crystal	space group	system	functional	remark	result
monoclinic Ga2O3	-	O self-interstitial (O_i), M_tot = 0 μ_B at q = 0, M_tot = 1 μ_B at q = -1, metastable state at q = 0	r²SCAN	one charge is never the lowest (negative U); one vibration describes it poorly; the host also self-traps holes; from an extrapolated curve; such barriers missed their lab check, and real ones can be far lower	Marcus capture barrier (hole capture at charge -1) 0.02 eV
Si	-	substitutional S neighboring an interstitial O atom (S_Si–O_i), net spin moment: 0 μB for charge +2, 1 μB for charge +1	HSE	other motions may carry the capture; the carrier moves to other atoms on the way, and a lower barrier may exist; such barriers missed their lab check, and real ones can be far lower	Marcus capture barrier (electron capture at charge +2) 0.29 eV
wurtzite GaN	P63mc	Zn on Ga's site next to a vacancy of Ga, net spin 2 μB at charge -2 and 1 μB at charge -3, in a metastable form at charge -3	HSE	the pair isn't bound at some charges; such barriers missed their lab check, and real ones can be far lower	Marcus capture barrier (electron capture at charge -2) 0.06 eV; Marcus capture barrier (hole capture at charge -3) 1.08 eV
bixbyite In2O3	-	Ga-for-In substitution neighboring a missing In atom (GaIn–VIn), In sites: CN = 6 to O, d_avg = 2.19 Å, and CN = 6 to O, d_avg = 2.19 Å, M = 3 μB (q = +2), 2 μB (q = +1)	HISS	the same atoms are lower as another defect; such barriers missed their lab check, and real ones can be far lower	Marcus capture barrier (electron capture at charge +2) 0.30 eV
sapphire (Al2O3)	-	La-for-Al substitution neighboring a missing O atom (LaAl–VO), M_tot = 0 μ_B at q = +2, M_tot = 1 μ_B at q = +1, metastable state at q = +1	HSE	such barriers missed their lab check, and real ones can be far lower	Marcus capture barrier (electron capture at charge +2) 0.91 eV; classical capture barrier from the configuration-coordinate curves (hole capture at charge +1) 1.60 eV; Marcus capture barrier (hole capture at charge +1) 1.47 eV
GaAs	-	S-for-As substitution neighboring a missing As atom (SAs–VAs), net spin moment: 0 μB for charge +2, 1 μB for charge +1	DD-r²SCAN	one charge is never the lowest (negative U); the pair isn't bound at some charges; the carrier changes its orbital on the way; one vibration describes it poorly; such barriers missed their lab check, and real ones can be far lower	Marcus capture barrier (electron capture at charge +2) 0.03 eV; classical capture barrier from the configuration-coordinate curves (hole capture at charge +1) 0.01 eV; Marcus capture barrier (hole capture at charge +1) 0.00 eV
HfO2	Pca2_1	N-for-O substitution (NO), 3-fold Hf-coordinated O site, mean distance 2.10 Å, total magnetic moment 1 μB for q = +4 and 0 μB for q = +3	r²SCAN	it has rearranged away from the named sites; one charge is never the lowest (negative U); from an extrapolated curve; such barriers missed their lab check, and real ones can be far lower	Marcus capture barrier (hole capture at charge +3) 0.21 eV
C	Fd-3m	substitutional Cl (ClC), net spin moment: 2 μB for charge +1, 3 μB for charge 0	DD-r²SCAN	the spin is unsure; such barriers missed their lab check, and real ones can be far lower	Marcus capture barrier (electron capture at charge +1) 1.28 eV; Marcus capture barrier (hole capture at charge 0) 1.18 eV